At the HSE06 at r2SCAN's lattice level, the La_Al–C_Al center in sapphire (aluminum(III) oxide) (q = 0, point group C1) shows a mean C–O distance (defect C to 2 O neighbours) of 1.332 angstrom.

At the RPBE at r2SCAN's lattice level, C on O's site next to Mg on Hf's site in HfO2 [Pca21] (charge +2, at a 3-fold site of O, C1 symmetry) shows a mean C–O distance (defect C to 2 O neighbours) of 1.321 angstrom.

According to PBEsol at r2SCAN's lattice, the Ta_Hf–C_O center in hafnium zirconate [Pc] (polar orthorhombic phase, alternating Hf and Zr (001) planes, +3 charge state, 3-fold coordinated O site, C1 symmetry) has a mean C–O distance (defect C to 2 O neighbours) of 1.487 angstrom.